Calculated properties

Ni3AgCu2Sn2 (P-4m2), neutral Ag-on-Cu antisite, 32-atom cell
functional: HSE06 hybrid DFT
DOS near EF (about ±0.4 eV): 0.373 states/eV per atom

paolovite (Pd₂Sn), In atom occupying a Sn lattice site, 1/8 substitution
functional: OFR2
DOS near EF (about ±0.4 eV): 0.342 states/eV per atom

Ni₂ZnSnPb₃ (Cm)
functional: GGA-PBEsol
DOS near EF (about ±0.4 eV): 0.433 states/eV per atom
E_mix (ref. Ni₂ZnSn₄ and Ni₂ZnPb₄, both R3̄m): 0.902 meV/atom

Ba2Nb5O9 (P4/mmm), Hf substituting for Nb (4-fold site), 20% Hf
functional: r2SCAN meta-GGA
DOS near EF (about ±0.4 eV): 0.239 states/eV per atom

Ba₃Ru₂BiO₉ (P3̄m1), B atom occupying an O lattice site (next to 1 Ru), 1/18 substitution
functional: GGA-PBEsol
DOS near EF (about ±0.4 eV): 0.574 states/eV per atom

Hf₄PtSe₆Te₄ (P3m1), neutral vacancy on the Hf sublattice (site 4 of 4), calculated in a cell of 45 atoms
functional: MS-B86bl
DOS near EF (about ±0.4 eV): 0.183 states/eV per atom

Hf₂V₃Co (R3̄m), neutral vacancy on the Co sublattice, calculated in a cell of 24 atoms
functional: r2SCAN meta-GGA
remark: doubtful: the average over energy may be far from the value at the Fermi level itself, and can even change the other way
DOS near EF (about ±0.4 eV): 1.157 states/eV per atom

LaAl₂Si₂ (P3̄m1), neutral vacancy on the Si sublattice, calculated in a cell of 45 atoms
functional: HSE06 hybrid DFT
DOS near EF (about ±0.4 eV): 0.327 states/eV per atom

MoRu₄Al₃ (P4/mmm)
functional: DFT-LDA
DOS near EF (about ±0.4 eV): 0.458 states/eV per atom

Ba2PdCuP2 (P-6m2), neutral Pd vacancy, 24-atom cell
functional: N12
remark: doubtful
DOS near EF (about ±0.4 eV): 0.338 states/eV per atom

NbMo₁₅ (Pm3̄m)
functional: WC
DOS near EF (about ±0.4 eV): 0.621 states/eV per atom

Nb₂Fe₃Co (R3̄m), Ni atom occupying a Co lattice site, 1/4 substitution
functional: GGA-PBEsol
DOS near EF (about ±0.4 eV): 1.270 states/eV per atom
spin polarisation of the electronic states near the Fermi level: 4.03 %
total spin moment ms of the cell: 10.18 μ_B
max. atomic spin moment ms: 1.075 μ_B

La3Pd4 (R-3), neutral Pd vacancy (site 1 of 3), 28-atom cell
functional: vdW-DF2
DOS near EF (about ±0.4 eV): 0.672 states/eV per atom

Ta5Si3 (Fmmm)
functional: HISS
DOS near EF (about ±0.4 eV): 0.277 states/eV per atom

hcp cobalt (P6₃/mmc)
functional: r2SCAN meta-GGA
DOS near EF (about ±0.4 eV): 0.836 states/eV per atom
spin polarisation of the electronic states near the Fermi level: -71.68 %
max. atomic spin moment ms: 1.816 μ_B
measured: ordered moment = 1.72 μB (for Co, 0 K, neutron diffraction)

Zr2Al2Si2C5 (R-3m)
functional: optB88-vdW
DOS near EF (about ±0.4 eV): 0.135 states/eV per atom

Pd2SeS3 (P21)
functional: r2SCAN+rVV10
DOS near EF (about ±0.4 eV): 0.128 states/eV per atom

ZrTi₂N₃ (P3̄m1), C atom occupying a N lattice site (site 4 of 4), 1/24 substitution
functional: r2SCAN+D3(BJ)
DOS near EF (about ±0.4 eV): 0.375 states/eV per atom

Mg₅Pt₃ (I4/mcm)
functional: HSE06 hybrid DFT
DOS near EF (about ±0.4 eV): 0.310 states/eV per atom

copper(II) oxide (I4/m), neutral vacancy on the Cu sublattice, calculated in a cell of 32 atoms
functional: HSEsol
DOS near EF (about ±0.4 eV): 0.344 states/eV per atom

Ta2N (P-31m), Ru substituting for Ta, 1 in 18
functional: HSE06 hybrid DFT
DOS near EF (about ±0.4 eV): 0.316 states/eV per atom

NiIn₄ (R3̄m)
functional: HSE06 hybrid DFT
DOS near EF (about ±0.4 eV): 0.378 states/eV per atom

CoNi₃Al₄ (Pmmm), Zn atom occupying an Al lattice site (next to 4 Co and 4 Ni), 1/16 substitution
functional: OFR2
DOS near EF (about ±0.4 eV): 0.514 states/eV per atom

Hf₇TiC₈ (P4/mmm), neutral vacancy on the Hf sublattice (site 4 of 4), calculated in a cell of 32 atoms
functional: GGA-PBEsol
DOS near EF (about ±0.4 eV): 0.243 states/eV per atom